Relaxed structures from a DFT study of an In vacancy near the interface of Al2O3 on In-terminated InP(001)

They can include metastable forms and reference structures, such as a clean host or a free molecule. Learned potentials proposed many of the starting structures, and made any amorphous part.

A periodic cell (Al58H2In55O98P48, charge -2, net moment 1 μB), relaxed in HSE06:
261
Lattice="11.8136 0 0 0 11.8136 0 0.3338 0.4991 31.6408" pbc="T T T"
In 0.361 0.104 0.025
O 7.529 10.593 0.014
In 6.436 5.553 0.069
In 8.998 3.007 0.235
In 2.685 3.184 0.213
In 11.58 6.166 0.191
In 5.957 0.058 0.331
In 8.807 9.106 0.631
In 2.872 9.133 0.98
P 4.454 4.641 1.547
P 7.362 1.705 1.682
P 10.284 4.606 1.741
P 7.285 7.398 1.734
P 10.484 10.676 1.731
P 1.444 1.635 1.804
P 1.367 7.395 1.83
P 4.503 10.656 2.022
In 5.856 3.201 3.141
In 8.91 0.223 3.157
In 11.789 3.139 3.203
In 3.053 6.043 3.193
In 8.815 6.065 3.244
In 11.758 9.082 3.221
In 5.943 8.959 3.279
In 2.902 0.292 3.37
P 7.438 10.528 4.644
P 4.469 1.738 4.726
P 10.302 1.712 4.708
P 1.51 4.603 4.654
P 7.334 4.605 4.708
P 4.397 7.571 4.733
P 10.315 7.565 4.684
P 1.455 10.517 4.734
In 5.944 0.19 6.134
In 11.844 6.106 6.123
In 11.788 0.222 6.166
In 2.958 3.175 6.192
In 8.839 3.169 6.189
In 5.903 6.111 6.191
In 2.941 9.074 6.205
In 8.873 9.071 6.164
P 1.468 1.697 7.637
P 7.379 1.676 7.644
P 10.347 4.661 7.618
P 1.46 7.586 7.641
P 7.377 7.618 7.635
P 4.445 10.562 7.629
P 10.323 10.559 7.639
P 4.422 4.65 7.658
In 2.962 0.23 9.108
In 8.863 0.224 9.133
In 5.919 3.179 9.114
In 11.818 3.193 9.119
In 2.943 6.123 9.121
In 8.88 6.154 9.097
In 5.904 9.09 9.132
In 11.795 9.08 9.104
P 1.455 10.567 10.544
P 4.431 1.722 10.569
P 10.337 1.722 10.581
P 1.453 4.692 10.604
P 7.399 4.685 10.551
P 4.435 7.577 10.576
P 10.334 7.62 10.594
P 7.382 10.57 10.597
In 2.973 3.222 12.046
In 2.895 9.038 11.991
In 11.813 0.233 12.057
In 5.934 0.285 12.066
In 8.894 3.254 12.051
In 5.939 6.133 12.085
In 11.8 6.171 12.123
In 8.846 9.084 12.082
P 4.397 10.522 13.349
P 1.457 1.774 13.463
P 7.393 1.835 13.495
P 4.448 4.673 13.545
P 10.305 10.59 13.52
P 10.328 4.705 13.591
P 7.412 7.593 13.576
P 1.446 7.672 13.588
In 2.967 12.043 14.786
In 5.899 9.186 14.904
In 8.866 0.351 14.959
In 2.929 6.123 15.018
In 5.91 3.234 15.108
In 11.879 3.263 15.057
In 11.698 9.114 15.081
In 8.868 6.139 15.163
P 4.862 1.156 16.181
P 1.388 10.778 16.346
P 7.161 10.877 16.288
P 4.479 7.66 16.418
P 10.374 1.771 16.46
P 1.759 4.467 16.493
P 7.374 4.667 16.674
P 10.356 7.601 16.692
In 2.801 9.097 17.572
In 8.632 9.285 17.622
In 0.204 0.586 18.021
In 0.512 5.986 18.049
In 6.198 6.548 17.976
In 3.499 1.832 18.102
In 9.044 3.19 18.162
O 1.345 7.828 18.43
O 7.115 8.251 18.628
O 1.502 2.107 18.705
H 10.077 4.539 18.662
O 4.504 3.248 19.199
O 8.473 1.652 19.281
O 2.454 10.054 19.381
O 8.521 10.259 19.507
O 3.506 6.04 19.703
O 0.751 4.827 19.842
O 3.891 0.721 19.859
Al 1.097 8.73 19.926
O 11.425 11.925 19.919
Al 4.643 4.782 19.987
O 6.121 5.812 19.972
Al 6.941 9.388 20.021
Al 1.194 3.131 20.113
O 11.289 9.454 20.137
O 5.346 10.036 20.135
Al 3.794 10.8 20.337
Al 10.027 10.76 20.389
Al 4.441 2.223 20.796
O 11.461 2.681 20.896
O 11.862 7.253 20.873
Al 8.113 1.489 20.959
O 6.336 2.148 21.093
O 2.581 3.023 21.221
Al 3.177 6.865 21.166
O 2.314 8.356 21.218
Al 0.501 5.681 21.36
O 7.19 8.241 21.436
Al 11.463 1.009 21.52
Al 6.232 6.718 21.541
O 9.731 0.483 21.55
O 4.803 3.998 21.595
O 8.585 3.152 21.748
Al 10.901 8.534 21.692
O 9.523 9.784 21.861
Al 10.306 3.37 22.135
Al 6.733 3.665 22.106
O 2.163 5.704 22.131
O 3.074 10.714 22.065
O 7.43 11.96 22.096
O 4.597 6.95 22.207
O 4.345 1.203 22.349
O 10.967 5.016 22.344
O 1.17 0.917 22.497
O 6.967 5.434 22.536
Al 3.063 4.126 22.592
Al 6.048 1.051 22.735
O 9.814 7.495 22.728
Al 2.129 9.321 22.72
Al 8.379 8.638 22.785
O 0.305 9.275 22.788
Al 2.851 0.448 22.909
Al 8.99 11.468 23.11
O 10.999 2.341 23.382
O 6.491 2.677 23.547
Al 10.281 6.075 23.641
O 1.59 3.767 23.759
Al 0.975 2.084 23.927
O 4.14 4.804 23.857
O 2.862 8.131 23.863
O 10.716 11.589 23.88
Al 3.799 6.601 23.958
O 8.411 9.98 24.025
O 7.532 7.671 24.102
O 8.72 1.163 24.164
Al 7.382 5.939 24.202
Al 11.78 10.291 24.22
O 9.008 5.147 24.418
O 1.767 10.337 24.433
O 6.123 0.418 24.521
O 2.736 1.329 24.46
O 11.727 6.383 24.625
Al 7.245 1.766 24.816
Al 10.313 1.352 24.944
Al 1.167 5.095 24.898
O 5.184 6.793 25.029
O 12.071 1.505 25.439
Al 5.024 4.776 25.405
O 6.807 4.788 25.405
O 2.61 5.912 25.44
Al 8.117 8.893 25.409
Al 2.39 8.964 25.35
O 10.969 9.45 25.539
O 6.293 9.546 25.709
O 9.387 7.501 25.828
Al 8.53 4.049 25.898
Al 11.372 7.721 25.949
Al 3.616 1.524 25.994
O 10.154 3.242 25.96
Al 5.985 11.258 25.976
O 4.533 3.11 26.106
Al 5.364 8.132 26.171
O 7.706 2.474 26.319
O 0.999 4.293 26.483
O 1.255 8.258 26.469
O 3.716 8.78 26.473
O 9.686 12.181 26.501
O 4.502 11.927 26.654
Al 10.24 10.446 26.949
Al 0.7 0.978 27.014
O 8.584 9.618 27.024
Al 2.613 5.095 27.149
O 4.515 5.399 27.125
Al 11.361 3.523 27.202
O 11.118 6.477 27.23
O 12.049 11.162 27.248
O 2.339 1.506 27.268
Al 9.363 6.536 27.283
O 6.569 7.493 27.395
O 6.839 12.024 27.366
Al 8.374 1.168 27.546
O 8.669 4.949 27.464
Al 2.598 8.095 27.837
Al 4.799 3.699 27.869
O 11.473 1.958 28.075
O 1.98 6.409 28.177
Al 5.309 0.468 28.446
O 3.054 3.824 28.383
Al 5.573 6.317 28.377
Al 7.809 8.693 28.388
O 10.879 9.341 28.446
O 4.832 2.139 28.588
Al 0.323 6.05 28.562
O 4.209 7.641 28.625
O 6.211 4.582 28.655
O 8.74 2.556 28.774
O 11.635 4.375 28.807
O 8.942 7.324 28.753
Al 0.385 10.396 28.803
Al 3.014 1.974 28.894
Al 7.936 4.127 28.916
O 1.984 9.549 28.896
O 6.434 9.668 29.049
O 9.024 11.962 29.017
O 3.642 11.972 29.248
Al 10.386 1.257 29.367
Al 10.172 8.274 29.727
Al 5.251 8.555 29.713
O 11.589 7.032 29.833
O 8.707 9.412 29.911
Al 7.746 10.959 29.862
O 11.632 11.734 29.877
O 6.329 12.135 29.934
O 6.086 7.014 30.048
Al 3.021 10.549 29.956
O 1.713 2.142 30.129
Al 0.49 3.421 30.151
O 8.107 4.695 30.643
O 4.183 9.45 30.733
O 10.837 2.44 30.75
H 4.263 2.896 30.91
O 1.221 4.658 31.199
O 2.078 10.89 31.392
O 10.48 8.276 31.505

A periodic cell (Al58H2In55O98P48, charge -3), relaxed in HSE06:
261
Lattice="11.8136 0 0 0 11.8136 0 0.3338 0.4991 31.6408" pbc="T T T"
In 0.358 0.1 0.032
O 7.516 10.586 0.018
In 6.434 5.552 0.073
In 8.995 3.003 0.233
In 2.684 3.176 0.214
In 11.579 6.161 0.193
In 5.948 0.059 0.331
In 8.801 9.102 0.63
In 2.871 9.132 0.982
P 4.451 4.638 1.545
P 7.359 1.701 1.68
P 10.282 4.601 1.739
P 7.283 7.394 1.736
P 10.479 10.669 1.729
P 1.441 1.632 1.805
P 1.366 7.391 1.827
P 4.501 10.653 2.026
In 5.851 3.196 3.142
In 8.906 0.216 3.16
In 11.785 3.134 3.207
In 3.049 6.037 3.196
In 8.812 6.058 3.248
In 11.754 9.076 3.222
In 5.941 8.954 3.284
In 2.897 0.286 3.374
P 7.439 10.519 4.646
P 4.465 1.734 4.724
P 10.299 1.704 4.707
P 1.508 4.595 4.653
P 7.33 4.598 4.706
P 4.396 7.564 4.731
P 10.314 7.557 4.682
P 1.451 10.51 4.732
In 5.94 0.183 6.135
In 11.842 6.097 6.129
In 11.784 0.214 6.173
In 2.955 3.168 6.202
In 8.833 3.158 6.193
In 5.901 6.103 6.197
In 2.939 9.068 6.209
In 8.873 9.059 6.173
P 1.465 1.687 7.637
P 7.372 1.667 7.64
P 10.342 4.649 7.612
P 1.459 7.58 7.636
P 7.377 7.606 7.637
P 10.322 10.548 7.642
P 4.444 10.556 7.624
P 4.42 4.643 7.66
In 2.964 0.223 9.118
In 8.848 0.207 9.138
In 5.916 3.169 9.128
In 11.807 3.179 9.127
In 2.943 6.122 9.129
In 8.877 6.134 9.109
In 5.904 9.087 9.138
In 11.801 9.072 9.116
P 1.472 10.551 10.549
P 4.43 1.71 10.574
P 10.32 1.704 10.571
P 1.445 4.686 10.588
P 7.402 4.662 10.56
P 4.439 7.576 10.571
P 10.33 7.612 10.585
P 7.373 10.561 10.604
In 11.797 0.209 12.046
In 2.964 3.22 12.044
In 2.931 9.046 12.025
In 5.925 0.272 12.1
In 8.871 3.204 12.084
In 5.948 6.136 12.088
In 11.798 6.165 12.12
In 8.843 9.067 12.094
P 1.414 1.781 13.42
P 4.409 10.523 13.408
P 7.377 1.798 13.542
P 4.438 4.686 13.514
P 10.309 10.57 13.512
P 10.321 4.691 13.568
P 7.406 7.589 13.584
P 1.452 7.661 13.575
In 2.932 0.288 14.781
In 8.833 0.254 15.012
In 11.89 3.285 15.049
In 2.942 6.127 15.02
In 5.997 9.252 14.985
In 5.81 3.204 15.118
In 11.692 9.078 15.079
In 8.857 6.1 15.153
P 4.784 1.167 16.178
P 1.369 10.766 16.32
P 10.36 1.784 16.412
P 4.496 7.675 16.405
P 1.787 4.46 16.491
P 7.253 10.827 16.475
P 7.339 4.638 16.649
P 10.412 7.49 16.685
In 2.806 9.107 17.551
In 8.719 9.183 17.599
In 12 0.608 17.953
In 0.518 5.996 17.999
In 6.201 6.535 17.956
In 3.459 1.883 18.064
In 9.025 3.175 18.126
O 1.361 7.831 18.433
O 7.158 8.201 18.634
O 1.472 2.112 18.713
H 10.034 4.516 18.68
O 4.5 3.257 19.197
O 8.5 1.645 19.288
O 2.478 10.049 19.376
O 8.556 10.209 19.505
O 3.508 6.042 19.708
O 3.885 0.733 19.841
O 0.744 4.842 19.828
Al 1.122 8.739 19.921
O 11.41 11.925 19.85
Al 4.647 4.786 19.985
O 6.125 5.807 19.972
Al 6.966 9.375 19.986
Al 1.191 3.153 20.103
O 5.371 10.037 20.132
O 11.325 9.472 20.167
Al 3.817 10.811 20.313
Al 10.033 10.749 20.375
Al 4.447 2.221 20.77
O 11.471 2.686 20.911
O 11.871 7.264 20.89
Al 8.129 1.498 20.956
O 6.346 2.152 21.086
O 2.574 3.03 21.217
Al 3.182 6.87 21.164
O 2.324 8.363 21.226
Al 0.503 5.687 21.349
Al 11.496 0.991 21.423
O 7.201 8.243 21.435
Al 6.242 6.723 21.528
O 9.774 0.479 21.558
O 4.806 3.998 21.594
Al 10.921 8.545 21.708
O 8.593 3.151 21.758
O 9.542 9.794 21.877
Al 10.315 3.363 22.148
Al 6.735 3.67 22.097
O 2.168 5.71 22.132
O 3.077 10.727 22.057
O 7.458 11.979 22.1
O 4.605 6.954 22.205
O 4.354 1.213 22.337
O 10.973 5.017 22.34
O 1.153 0.919 22.482
O 6.973 5.439 22.533
Al 3.07 4.129 22.582
Al 6.058 1.06 22.72
O 9.823 7.503 22.74
Al 2.142 9.333 22.722
Al 8.386 8.645 22.78
O 0.319 9.28 22.812
Al 2.85 0.469 22.881
Al 9.017 11.472 23.112
O 10.993 2.392 23.441
O 6.495 2.684 23.542
Al 10.291 6.072 23.634
O 1.601 3.768 23.759
Al 0.959 2.091 23.919
O 4.144 4.811 23.853
Al 3.809 6.607 23.943
O 2.875 8.141 23.867
O 10.722 11.596 23.923
O 8.416 9.986 24.028
O 7.536 7.676 24.105
O 8.727 1.164 24.175
Al 7.392 5.942 24.195
Al 11.794 10.3 24.237
O 2.733 1.332 24.444
O 9.016 5.152 24.424
O 6.126 0.424 24.514
O 1.778 10.344 24.453
O 11.73 6.381 24.629
Al 7.249 1.771 24.808
Al 1.174 5.094 24.892
Al 10.32 1.366 24.952
O 5.183 6.798 25.029
Al 5.024 4.787 25.4
O 6.809 4.797 25.402
O 2.614 5.913 25.443
Al 8.123 8.898 25.405
Al 2.397 8.964 25.355
O 12.08 1.519 25.452
O 10.976 9.45 25.55
O 6.294 9.552 25.71
O 9.388 7.507 25.835
Al 8.527 4.054 25.901
Al 11.375 7.719 25.948
Al 3.614 1.528 25.977
O 10.146 3.247 25.988
Al 5.989 11.266 25.968
O 4.529 3.117 26.102
Al 5.368 8.136 26.167
O 7.698 2.478 26.318
O 1.002 4.297 26.484
O 1.261 8.255 26.473
O 3.721 8.78 26.483
O 9.691 12.19 26.52
O 4.505 11.936 26.647
Al 10.242 10.45 26.948
Al 0.707 0.979 27.018
O 8.585 9.624 27.026
Al 2.615 5.098 27.145
O 4.517 5.403 27.126
Al 11.37 3.52 27.204
O 11.119 6.479 27.234
O 2.346 1.508 27.265
Al 9.363 6.539 27.285
O 12.056 11.163 27.253
O 6.565 7.499 27.4
O 6.841 12.025 27.367
Al 8.372 1.176 27.549
O 8.657 4.959 27.468
Al 2.6 8.093 27.839
Al 4.8 3.702 27.863
O 11.485 1.958 28.087
O 1.982 6.408 28.181
Al 5.31 0.471 28.44
O 3.056 3.827 28.382
Al 5.571 6.32 28.379
Al 7.809 8.697 28.387
O 10.88 9.343 28.451
O 4.836 2.143 28.587
Al 0.325 6.049 28.563
O 4.205 7.638 28.637
O 6.206 4.585 28.661
O 8.732 2.562 28.776
O 11.637 4.375 28.81
O 8.942 7.329 28.756
Al 0.388 10.394 28.805
Al 3.018 1.977 28.889
Al 7.931 4.132 28.918
O 1.987 9.548 28.901
O 9.02 11.97 29.031
O 6.436 9.67 29.052
O 3.644 11.971 29.242
Al 10.391 1.252 29.369
Al 10.172 8.275 29.729
Al 5.253 8.556 29.716
O 11.592 7.032 29.834
O 8.709 9.416 29.915
Al 7.743 10.961 29.866
O 11.635 11.731 29.881
O 6.324 12.136 29.933
Al 3.025 10.551 29.956
O 1.719 2.141 30.128
Al 0.492 3.416 30.15
O 6.09 7.017 30.051
O 8.105 4.698 30.645
O 4.187 9.454 30.736
O 10.839 2.437 30.751
H 4.266 2.879 30.92
O 1.222 4.653 31.199
O 2.082 10.891 31.392
O 10.477 8.271 31.507

A periodic cell (Al58H2In55O98P48, charge +2, net moment 1 μB), relaxed in HSE06:
261
Lattice="11.8136 0 0 0 11.8136 0 0.3338 0.4991 31.6408" pbc="T T T"
In 6.433 5.706 0.009
In 0.52 0.121 0.072
O 7.889 10.809 0.105
In 8.976 3.049 0.158
In 2.747 3.312 0.234
In 11.482 6.298 0.173
In 6.079 11.809 0.446
In 8.92 9.206 0.918
In 2.933 9.067 0.975
P 4.521 4.724 1.572
P 7.421 1.742 1.715
P 10.289 4.629 1.707
P 1.545 1.694 1.822
P 1.357 7.396 1.848
P 7.318 7.457 1.786
P 10.646 10.747 1.873
P 4.549 10.599 2.049
In 8.967 0.267 3.216
In 5.896 3.233 3.151
In 11.815 3.165 3.188
In 3.053 6.043 3.222
In 8.842 6.057 3.266
In 0.041 9.077 3.327
In 2.969 0.295 3.382
In 5.968 8.948 3.377
P 1.536 4.586 4.699
P 10.357 7.543 4.735
P 7.498 10.523 4.704
P 4.528 1.742 4.756
P 10.37 1.735 4.762
P 7.376 4.6 4.755
P 4.418 7.54 4.8
P 1.547 10.528 4.806
In 5.986 0.178 6.165
In 11.836 0.209 6.204
In 2.988 3.147 6.224
In 8.873 3.154 6.228
In 5.933 6.076 6.238
In 11.873 6.077 6.174
In 8.914 9.032 6.219
In 2.994 9.055 6.27
P 7.419 1.647 7.706
P 1.515 1.662 7.712
P 4.459 4.608 7.729
P 10.385 4.616 7.691
P 1.508 7.554 7.707
P 7.424 7.555 7.716
P 4.506 10.536 7.699
P 10.377 10.523 7.7
In 3.007 0.181 9.155
In 8.895 0.172 9.163
In 5.936 3.116 9.166
In 11.835 3.131 9.172
In 2.982 6.085 9.173
In 8.902 6.058 9.171
In 5.948 9.038 9.169
In 11.839 9.032 9.154
P 10.38 7.537 10.649
P 1.502 10.529 10.634
P 10.355 1.646 10.67
P 4.468 1.654 10.679
P 7.443 4.543 10.683
P 1.496 4.624 10.661
P 4.483 7.54 10.671
P 7.418 10.512 10.667
In 5.997 0.223 12.124
In 2.969 3.144 12.096
In 5.965 6.03 12.107
In 11.838 6.077 12.145
In 2.937 9.007 12.055
In 8.913 9.025 12.08
In 11.824 11.979 12.122
In 8.878 3.048 12.203
P 4.431 10.54 13.516
P 1.429 1.743 13.582
P 4.47 4.573 13.626
P 10.339 4.6 13.638
P 7.529 7.467 13.617
P 1.497 7.583 13.631
P 10.38 10.443 13.582
P 7.474 1.526 13.788
In 5.738 8.793 14.7
In 2.842 11.958 14.9
In 2.927 6.035 15.033
In 5.982 3.143 15.091
In 11.721 8.925 15.134
In 11.732 3.127 15.154
In 9.016 6.051 15.239
In 8.891 11.656 15.252
P 4.311 1.618 16.405
P 1.302 10.697 16.414
P 4.527 7.515 16.478
P 10.307 1.53 16.638
P 1.349 4.772 16.575
P 7.413 4.588 16.709
P 10.328 7.567 16.829
In 8.616 9.541 17.297
In 2.939 9.137 17.45
In 2.851 3.181 17.733
In 8.395 2.578 17.938
In 6.375 6.563 17.976
P 5.266 0.605 18.132
In 0.28 0.481 18.206
O 6.683 1.115 18.187
O 1.487 7.975 18.385
O 7.191 8.388 18.383
In 0.307 6.29 18.48
O 1.474 2.056 18.836
O 4.396 3.384 19.108
O 2.651 10.213 19.291
O 8.573 10.383 19.277
O 4.417 0.705 19.469
H 8.744 2.285 19.618
O 3.396 6.033 19.652
Al 1.297 9.047 19.752
O 0.654 4.636 19.898
O 6.096 5.894 19.931
Al 7.102 9.382 19.885
Al 4.624 4.889 19.976
O 11.408 9.397 19.98
O 5.517 10.083 20.036
O 11.471 11.848 20.105
Al 1.081 2.962 20.293
Al 10.061 10.691 20.284
Al 3.971 10.743 20.355
O 11.665 6.98 20.591
Al 4.488 2.357 20.697
O 6.387 2.331 20.865
O 11.36 2.533 21.043
Al 3.076 6.845 21.126
O 2.25 8.365 21.09
Al 8.001 1.548 21.173
O 2.612 2.961 21.218
O 7.208 8.22 21.291
O 9.479 0.503 21.357
Al 0.408 5.549 21.387
O 4.784 4.026 21.542
Al 6.197 6.761 21.53
Al 10.925 8.389 21.477
O 9.509 9.587 21.549
Al 11.322 0.845 21.817
O 8.543 3.151 21.878
O 3.114 10.679 21.973
O 4.331 1.091 22.091
Al 6.672 3.709 22.113
O 2.083 5.678 22.093
O 4.529 6.924 22.115
O 7.262 12.007 22.146
Al 10.272 3.332 22.234
O 10.919 4.959 22.436
O 1.213 0.96 22.513
O 6.887 5.461 22.529
Al 3.006 4.114 22.587
O 9.847 7.436 22.62
Al 8.438 8.582 22.641
Al 2.111 9.271 22.64
O 0.3 9.08 22.653
Al 2.837 0.396 22.888
Al 5.881 0.94 22.898
Al 8.94 11.515 23.027
O 10.821 11.471 23.193
O 10.961 2.3 23.475
O 6.401 2.587 23.474
O 1.567 3.748 23.745
Al 10.2 6.1 23.688
O 4.121 4.755 23.83
O 2.862 8.107 23.769
O 8.505 9.982 23.83
Al 1.005 2.058 23.957
Al 3.793 6.572 23.968
O 7.568 7.713 23.974
Al 11.736 10.223 23.983
O 8.782 1.123 24.145
Al 7.181 6.024 24.234
O 1.737 10.31 24.237
O 2.853 1.261 24.443
O 8.893 5.214 24.442
O 6.104 0.406 24.608
O 11.693 6.399 24.606
Al 7.271 1.75 24.775
Al 1.137 5.127 24.872
O 5.293 6.83 24.856
Al 10.249 1.641 25.128
Al 2.371 8.964 25.249
O 6.731 4.723 25.35
Al 8.144 8.953 25.27
O 12.057 1.405 25.402
Al 4.983 4.577 25.378
O 2.594 5.949 25.363
O 10.956 9.571 25.411
O 6.335 9.557 25.572
O 9.412 7.58 25.721
Al 8.471 4.137 25.893
Al 11.34 7.784 25.894
Al 3.681 1.398 26.041
O 10.173 3.324 25.977
O 4.581 2.972 26.102
Al 5.384 8.157 26.062
Al 6.057 11.217 26.1
O 7.782 2.502 26.214
O 3.706 8.739 26.35
O 1.005 4.292 26.437
O 1.219 8.322 26.385
O 9.697 0.472 26.486
O 4.542 11.817 26.733
O 8.564 9.724 26.871
Al 10.239 10.525 26.893
Al 0.73 0.972 27.001
O 4.474 5.327 26.998
Al 2.593 5.087 27.142
Al 11.388 3.598 27.245
O 11.063 6.552 27.203
Al 9.298 6.652 27.224
O 6.548 7.443 27.235
O 12.032 11.177 27.245
O 2.374 1.44 27.268
O 8.605 5.06 27.424
O 6.91 12.094 27.416
Al 8.395 1.299 27.593
Al 2.579 8.088 27.749
Al 4.79 3.646 27.876
O 11.517 1.997 28.034
O 1.904 6.428 28.096
Al 7.646 8.866 28.24
O 3.049 3.789 28.342
Al 5.538 6.328 28.268
O 10.794 9.429 28.413
O 4.141 7.544 28.526
Al 5.366 12.179 28.547
O 4.863 2.078 28.607
O 6.132 4.63 28.63
Al 12.066 6.142 28.561
O 8.825 7.482 28.645
O 6.07 9.678 28.59
O 8.532 2.694 28.729
O 11.664 4.436 28.816
O 1.988 9.53 28.844
Al 0.394 10.365 28.775
Al 3.042 1.928 28.92
Al 7.857 4.264 28.908
O 9.201 12.146 29.037
O 3.668 11.954 29.322
Al 10.659 1.226 29.419
Al 5.162 8.556 29.554
Al 9.993 8.403 29.671
O 8.463 9.555 29.732
O 11.47 7.12 29.815
O 6.097 7.09 29.933
O 11.783 11.71 29.903
Al 3.016 10.508 29.958
Al 8.036 11.216 29.989
O 6.432 12.026 30.029
O 1.713 2.147 30.119
Al 0.553 3.493 30.179
O 8.092 4.819 30.625
O 10.885 2.497 30.716
O 4.164 9.377 30.697
H 4.244 3.044 30.832
O 1.267 4.726 31.209
O 10.335 8.424 31.426
O 2.114 10.831 31.422
